Simulation summary

1. Li12Mg3Si4 (space group I-43d): r2SCAN meta-GGA n(Si 3p) per atom summed over filled states 4.3, silicon 3p band centre (filled states only, Fermi level at zero) -2.28 eV
2. AlCa4Zn (space group P4/mmm): r2SCAN meta-GGA n(Zn 3d) per atom summed over filled states 10, zinc 3d band centre (filled states only, Fermi level at zero) -7.13 eV, n(Al 3p) per atom summed over filled states 3.1, aluminum 3p band centre (filled states only, Fermi level at zero) -1.35 eV